crystal, symmetry, functional, bulk modulus [GPa]
ScRh₂Sn₂, P3̄m1, r²SCAN, 134